Task: estimate the r2SCAN molecular dynamics result for the recoil ejection of SiCl from the surface of hydrogen-terminated silicon (100)-(2×1) with singly capped dimer atoms and 1.7 × 10¹⁴ cm⁻² of chlorine in place of hydrogen (COM kick to SiCl along the outward normal, E_recoil = 10.16 eV, 3 Si-Si bonds to slab, group's Si at depth 1.95 Å from topmost atom, A_cell = 1.18 nm², T = 0 K, one run).
Answer: kinetic energy of the SiCl centre-of-mass motion normal to the surface after 115.71 fs 0.77 eV and kinetic energy of the SiCl centre-of-mass motion normal to the surface after 150.91 fs 0.50 eV